First-principles data

Formula, Symmetry, Case, observed, Theory, Remark, Surface energy per unit area [J m⁻²]
orthorhombic palladium monogermanide(010) slab, -, slab thickness = 3.5 Å, -, r2SCAN meta-GGA, -, 1.01
bcc potassium(110) slab, -, slab thickness = 7.5 Å, "K (bcc, Im-3m): mean surface energy 0.149 J/m²", WC, doubtful: it includes the strain energy of another functional's geometry, 0.11
cubic Bi1 Na1 Se2(001) slab, Fd-3m, slab thickness = 9.1 Å, -, MACE-MPA-0 (machine-learned potential), -, 0.24
orthorhombic TiNiSi, Pnma, "(001) surface, 10.4 Å film", -, r2SCAN meta-GGA, -, 2.83
rhombohedral Al1 N2 Sc1(10-10) slab, R-3m, slab thickness = 5.3 Å, -, DFT (PBE), doubtful: it includes the strain energy of another functional's geometry, 2.59
M-yttrium tantalate(010) slab, -, slab thickness = 16.6 Å, -, revTPSS, doubtful: it includes the strain energy of another functional's geometry, 1.43
ZrSi2-type hafnium disilicide(001) slab, -, slab thickness = 7.3 Å, -, DFT (PBEsol), -, 1.73
L12 Ni3Fe(111) slab, -, slab thickness = 8.2 Å, -, DFT (PBE), -, 1.99
rhombohedral Al1 Ga4 Sb5(11-20) slab, R3m, slab thickness = 4.3 Å, -, PBE+D3, doubtful: it includes the strain energy of another functional's geometry, 0.55
orthorhombic Mo1 N1 Ti1(110) slab, Imma, slab thickness = 4.5 Å, -, DFT (PBEsol), -, 2.94
α-NiS, P63/mmc, "(10-10) surface, 14.9 Å film", -, WC, doubtful: it includes the strain energy of another functional's geometry, 0.72
orthorhombic O4 Ti1 V1(100) slab, Pmn21, slab thickness = 7.4 Å, -, DFT (PBEsol), -, 0.43
orthorhombic Cl4 Mn1 Na2(010) slab, Pbam, slab thickness = 18.1 Å, -, MACE-MPA-0 (machine-learned potential), -, 0.24
AlPb, C2/m, "(100) surface, 15.8 Å film", -, MACE-MPA-0 (machine-learned potential), -, 0.38
monoclinic B2 Co1 Ni1(001) slab, P21/m, slab thickness = 5.3 Å, -, DFT (PBEsol), -, 2.61
tetragonal Pd4 Se1(001) slab, P-421c, slab thickness = 8.5 Å, -, DFT (PBE), doubtful: it includes the strain energy of another functional's geometry, 1.06